First-principles data

| compound | symmetry | case | theory | remark | result |
|---|---|---|---|---|---|
| elemental silicon (Si) | Fd-3m | decohesion at a (111) layer of tellurium atoms substituting for silicon, Te coverage 1.95 atoms nm⁻² or 1 per 4 primitive 1×1 cells, no net cell charge, cleavage through a 2.36 Å interlayer gap | r2SCAN | not checked against measurements; may depend on the slab's thickness; less certain, as the guest may lift the face's reconstruction | change in relaxed work of separation per Te atom (bulk-to-surface segregation energy, negative if embrittling) -2.95 eV; relative change in relaxed W_sep vs. the pure crystal -30.4 %; energy per unit cross-sectional area to cleave into two relaxed surfaces 2.11 J m-2 |
| Co | P63/mmc | cleavage through a sheet of Te on Co sites in the (0001) plane, 4.78 Te per nm² or 1 per 4 primitive cells of the plane, neutral cell, cut between atomic planes 1.98 Å apart | RPBE on rescaled PBEsol geometries | the same calculation in PBEsol missed its lab check | change in relaxed work of separation per Te atom (bulk-to-surface segregation energy, negative if embrittling) -2.67 eV; relative change in relaxed W_sep vs. the pure crystal -51.4 % |